* Zn2ZrS4 (Cm): r2SCAN+rVV10 calculated bandgap energy 1.2 eV
* Al4SiC2 (P21/c): r²SCAN calculated bandgap energy 0.0 eV
* ZrTiWS7 (P1): r2SCAN+rVV10 density ρ 4.56 g/cm³, signed distance to the hull of all other phases (positive above) 40 meV atom⁻¹, crystal binding energy relative to isolated atoms 5.35 eV atom⁻¹, density of states at the Fermi energy 0.06 per eV per atom
* KSnAs (P63mc): r2SCAN+rVV10 ΔH_f -0.5 eV atom⁻¹
* W2Al4Si (P2/m): r²SCAN B_0 175 GPa
* BaRh2SiS6 (P21/c): r²SCAN calculated bandgap energy 1.2 eV
* LuZrO3F (P21): DD-r2SCANH with spin-orbit coupling calculated bandgap energy 6.9 eV
* Gd3CuO6 (P-1): r2SCAN+U magnetization 0.00 T, E(lowest non-FM order) − E(FM) -3 meV per magnetic atom
* AuSnO(BO3) (P-1): r2SCAN+rVV10 magnetization M 0.0 μ_B/atom
* WCu (P-1): r²SCAN ΔH_f 0.1 eV atom⁻¹
* Ti2SeS2 (Fddd): r2SCAN+rVV10 ΔH_f -1.5 eV atom⁻¹
* Mg3GaN3 (C2/m): r²SCAN magnetization M 0.0 μ_B/atom